DFT results

r2SCAN predicts that the (011̄2) face of rhombohedral barium silver bismuth oxide (Ba₃AgBiO₆) (R3̄c) (terminated by a half-occupied layer of Bi, with O beneath) has an outward relaxation of surface Bi atoms relative to the slab center of 0.08 Å.
r2SCAN gives the (110) surface of LaZn2Al (Cmcm) (ending in La over Al) an outward relaxation of surface La atoms relative to the slab center of -0.09 Å.
r²SCAN+U gives the (001) face of tetragonal barium molybdenum oxide (Ba₃Mo₂O₇) (I4/mmm) (O-terminated, with Ba beneath) an outward relaxation of surface O atoms relative to the slab center of -0.02 Å.
r2SCAN predicts that the (001) face of tetragonal platinum rhodium antimonide (Pt₂RhSb) (P4/mmm) (terminated by a half-occupied layer of RhSb, with 2 Pt beneath) has an outward relaxation of surface Rh atoms relative to the slab center of -0.28 Å and an outward relaxation of surface Sb atoms relative to the slab center of -0.19 Å.
r2SCAN predicts that the (11-20) surface of delafossite CuScO2 (R-3m) (ending in CuScO2 over CuScO2) has an outward relaxation of surface Cu atoms relative to the slab center of -0.17 Å, an outward relaxation of surface Sc atoms relative to the slab center of -0.19 Å and an outward relaxation of surface O atoms relative to the slab center of -0.06 Å.
r²SCAN+U predicts that the (131) face of monoclinic calcium vanadium oxide (Ca₅VO₆) (C2/m) (Ca₅VO₆-terminated, with Ca₅VO₆ beneath) has an outward relaxation of surface O atoms relative to the slab center of -0.05 Å, an outward relaxation of surface Ca atoms relative to the slab center of 0.00 Å and an outward relaxation of surface V atoms relative to the slab center of -0.20 Å.
r2SCAN gives the (100) surface of Gd2Ru2O7 (Fd-3m) (ending in half a plane of Gd2Ru2 over O) an outward relaxation of surface Gd atoms relative to the slab center of -0.39 Å and an outward relaxation of surface Ru atoms relative to the slab center of -0.96 Å.
r²SCAN+rVV10 gives the (001) surface of LaSb2 (Cmce) (ending in Sb over La) an outward relaxation of surface Sb atoms relative to the slab center of -0.22 Å.
r2SCAN predicts that the (010) surface of BiF3 (Pnma) (ending in F over BiF) has an outward relaxation of surface F atoms relative to the slab center of -0.04 Å.
r2SCAN predicts that the (101̄2) face of trigonal barium zirconium vanadium oxide (BaZrV₂O₈) (P3̄m1) (O-terminated, with O beneath) has an outward relaxation of surface O atoms relative to the slab center of -0.71 Å.
r2SCAN gives the (112) face of tetragonal CaGa₄ intermetallic (I4/mmm) (Ga-terminated, with CaGa₂ beneath) an outward relaxation of surface Ga atoms relative to the slab center of -0.12 Å.
r2SCAN gives the (100) surface of Cs2Zn(N3)4 (Pca21) (ending in half a plane of N over N) an outward relaxation of surface N atoms relative to the slab center of -0.24 Å.
r2SCAN gives the (100) face of orthorhombic CaIrIn₄ intermetallic (Pmma) (terminated by a half-occupied layer of In, with In and CaIrIn beneath) an outward relaxation of surface In atoms relative to the slab center of 0.17 Å.
r²SCAN+rVV10 predicts that triclinic Ge₈Se₇S(1̄12) (P1̄) (Se₃S-terminated, with 4 Se beneath) has an outward relaxation of surface Se atoms relative to the slab center of 0.05 Å and an outward relaxation of surface S atoms relative to the slab center of -0.10 Å.
r²SCAN+rVV10 gives the (101̄0) face of hexagonal lanthanum palladium antimonide (LaPdSb) (P6₃/mmc) (terminated by a half-occupied layer of La, with PdSb beneath) an outward relaxation of surface La atoms relative to the slab center of -0.33 Å.
r2SCAN gives the (001) surface of CaCu2Si2 (I4/mmm) (ending in half a plane of Ca over Si) an outward relaxation of surface Ca atoms relative to the slab center of -0.27 Å.
r2SCAN predicts that the (010) face of orthorhombic LaAgIn₂ intermetallic (Cmcm) (Ag-terminated, with 2 In beneath) has an outward relaxation of surface Ag atoms relative to the slab center of -0.38 Å.
r2SCAN predicts that the (0001) face of rhombohedral platinum boride (Pt₄B) (R3̄m) (terminated by 2 Pt, with B beneath) has an outward relaxation of surface Pt atoms relative to the slab center of 0.05 Å.
r2SCAN gives the (100) face of tetragonal titanium tantalum nitride (TiTaN₂) (P4/mmm) (terminated by a half-occupied layer of TaN, with TiN beneath) an outward relaxation of surface Ta atoms relative to the slab center of -0.29 Å and an outward relaxation of surface N atoms relative to the slab center of -0.06 Å.
r2SCAN gives the (010) face of orthorhombic silver rhodium fluoride (Ag₂RhF₅) (Cmcm) (terminated by 2 F, with 2 Ag beneath) an outward relaxation of surface F atoms relative to the slab center of -0.01 Å.
r2SCAN gives tetragonal B₂AsP(101) (I4̄2d) (terminated by a half-occupied layer of B, with As beneath) an outward relaxation of surface B atoms relative to the slab center of -0.70 Å.
r2SCAN predicts that the (010) face of orthorhombic titanium cobalt boride (TiCoB₃) (Cmcm) (Co-terminated, with B beneath) has an outward relaxation of surface Co atoms relative to the slab center of -0.09 Å.
r²SCAN+U gives the (010) surface of Ag2VO(P2O7) (P21/c) (ending in O over Ag) an outward relaxation of surface O atoms relative to the slab center of -0.05 Å.
r2SCAN gives the (100) face of tetragonal barium zirconium nitride (BaZrN₂) (P4/nmm) (BaZrN₂-terminated, with BaZrN₂ beneath) an outward relaxation of surface Ba atoms relative to the slab center of -0.09 Å and an outward relaxation of surface Zr atoms relative to the slab center of -0.10 Å.
r2SCAN predicts that the (010) surface of YPdSi (Pmmn) (ending in half a plane of Y over Pd, Si, Pd, Si, 2 Y, Si, Pd, Si, Pd and 2 Y) has an outward relaxation of surface Y atoms relative to the slab center of -0.27 Å.
r2SCAN gives tetragonal CaSiP₂(001) (P4₁2₁2) (terminated by 2 P, with Ca beneath) an outward relaxation of surface P atoms relative to the slab center of 0.09 Å.
r2SCAN gives the (301) face of tetragonal Co₅Ni₄ intermetallic (I4/mmm) (Co₅Ni₄-terminated, with Co₅Ni₄ beneath) an outward relaxation of surface Ni atoms relative to the slab center of 0.00 Å and an outward relaxation of surface Co atoms relative to the slab center of -0.06 Å.
r²SCAN+U predicts that monoclinic MnBa₃Sb₂O₉(021) (C2/c) (BaO-terminated, with a half-occupied layer of Mn and Ba₂O₆ beneath) has an outward relaxation of surface O atoms relative to the slab center of 0.06 Å and an outward relaxation of surface Ba atoms relative to the slab center of -0.27 Å.
r2SCAN gives the (112) face of orthorhombic rhodium vanadate (RhVO₄) (Cmcm) (terminated by a half-occupied layer of O, with a half-occupied layer of O and O beneath) an outward relaxation of surface O atoms relative to the slab center of 0.03 Å.
r2SCAN gives the (121) face of tetragonal MnAu₄ intermetallic (I4/m) (MnAu₄-terminated, with MnAu₄ beneath) an outward relaxation of surface Au atoms relative to the slab center of 0.04 Å and an outward relaxation of surface Mn atoms relative to the slab center of -0.08 Å.
r2SCAN predicts that the (010) face of triclinic strontium molybdenum nitride (Sr₅Mo₂N₇) (P1̄) (Sr-terminated, with N and N beneath) has an outward relaxation of surface Sr atoms relative to the slab center of -0.19 Å.
r2SCAN predicts that the (011̄2) face of rhombohedral Ni₂AuSn₄ intermetallic (R3̄m) (Sn-terminated, with NiSn beneath) has an outward relaxation of surface Sn atoms relative to the slab center of 0.00 Å.